Simulation summary

## reaction MoH2Cp2* → MoH2(Cp)* + (Cp)* on Si-terminated tetragonal MoSi2(112) precovered with 19.4 Mo per nm², cell cross-section 1.65 nm^2
RPBE//rev-vdW-DF2 results
remark: an adsorbate's ring lies on the surface, and has nearly left its metal; an adsorbed state may be short-lived; the surface itself rearranges; DFT didn't follow the whole path
activation energy from the adsorbed reactant: 0.67 eV